- clean ruthenium (0001) surface, reaction Ru(dmbd)(CO)3 → C9H9O3Ru* + H* (by C-H scission; Ru(dmbd)(CO)3 = tricarbonyl(2,3-dimethylbutadiene)ruthenium) at a full inhibitor layer of ethanol (bound by EtOH → C2H5O* + ½ H2; 5.7 per nm²), less one molecule per cell,, 1.57 nm² cell: optB88-vdW//r2SCAN+rVV10 (remark: not checked against measurements; the inhibitors move aside, over an unknown barrier) ΔE_rxn (separated reactants → adsorbed products) 0.42 eV
- bare, distorted (100) surface of cubic TaN, O atom (in CO; bonded to C, and to Ta of the surface) of reacted CO (turned into CNO (with N from the slab, on Ta)), coverage 0.65 per nm²: PBEsol ΔSCF on r2SCAN+rVV10 geometries (remark: not checked against measurements; the thin slab distorts; the surface is metastable, as it has a lower form; includes a rearrangement of the slab; the slab is probably too thin, so it may be 0.4 eV off; other products may be lower) O 1s CLS vs. C-bonded O in gas-phase CO (WF of the adsorbate-free surface added) -5.71 eV
- Si(100)-(2×1), with one Cl on each dimer atom, etch step (*Si)2(*SiCl)SiCl + HCl(g) → (*Si)2SiCl2 + *SiHCl (HCl breaking the Si-Si dimer bond; biaxially strained by +2%), 1.23 nm² cell: transition-state theory on HSE06-D3(BJ)//r2SCAN+rVV10 with a ωB97M-V cluster correction (remark: r2SCAN+rVV10 missed its lab check on barriers; a lower path may exist) common logarithm of the rate in s⁻¹ per empty site for crossing the barrier from the gas at 1 Torr and 25 °C -26.0, common logarithm of the rate in s⁻¹ per empty site for crossing the barrier from the gas at 1 Torr and 250 °C -13.7, common logarithm of the rate in s⁻¹ per empty site for crossing the barrier from the gas at 1 Torr and 600 °C -7.0, log10(k/s⁻¹) for barrier crossing from the adsorbed state at 25 °C -19.9
- electron-attachment-induced cleavage of vapor-phase SnF3Br into neutral SnF2Br and the atomic fluorine anion: ωB97M-V//ωB97X-D3(BJ) (remark: not checked against measurements) thermochemical onset at 0 K 1.20 eV
- layered hexagonal Al0.83Sc0.17N doped with 8.33 cat% Ga, held flat, stress-free, one quasi-random Al36Sc8Ga4N48 cell: LDA a-axis lattice constant 3.345 Å, lattice parameter c 4.202 Å
- bare a-InGaZnO4 surface, C atom (bonded to F and 2 C, and to Ga of the surface) of intact adsorbed hexafluorobutadiene, coverage 0.86 per nm²: r2SCAN ΔSCF on r2SCAN+rVV10 geometries (remark: not checked against measurements; one small patch, and a learned potential made the glass; a bond of the surface opens) core-level C 1s binding-energy shift (relative to C bonded to 2 C and F in gaseous C4F6) -2.08 eV, initial-state part of the C 1s shift (relative to C bonded to 2 C and F in gaseous C4F6) -0.18 eV, final-state (screening) part of the C 1s shift (relative to C bonded to 2 C and F in gaseous C4F6) -1.90 eV
- HF/wz-ZnO(10-10) adsorption system (6.0 molecules nm⁻², initially bare surface), removal of one surface atom as ZnF2(g), 1.34 nm² cell: r2SCAN+rVV10 (remark: not checked against measurements; a rebuilt layer, which a real surface needn't reach; an upper bound) energy required for removal at the least strongly held site found, any ligands being taken from the surface 3.74 eV
- clean copper (111) surface, reaction MoF6 → MoF5* + F*, 0.88 nm² cell: rev-vdW-DF2//r2SCAN+rVV10 (remark: not checked against measurements) ΔE_rxn (separated reactants → adsorbed products) 0.27 eV